Simulation summary

harmonic transition-state theory on rev-vdW-DF2 run on the reaction cyclo[CH2CH2CHCHCH]* → CpH* + H* on Mo(110) (remark: this method missed its lab check on barriers) finished: log10 of the forward rate constant in s⁻¹ (200 °C) = 12.1, log10 of the forward rate constant in s⁻¹ (300 °C) = 12.2, log10 of the forward rate constant in s⁻¹ (400 °C) = 12.3, log10 of the backward rate constant in s⁻¹ (300 °C, per site at unit coverages) = 6.3
scalar-relativistic PBE0 run on an isolated pair of neutral C and Na atoms, lowest electronic state found, relative to the separate atoms (remark: not checked against measurements) finished: interaction energy (0.7 Å apart) = 65.79 eV, interaction energy (0.8 Å apart) = 41.29 eV, interaction energy (0.9 Å apart) = 27.06 eV, interaction energy (1 Å apart) = 18.54 eV, interaction energy (1.1 Å apart) = 13.04 eV, interaction energy (1.2 Å apart) = 9.217 eV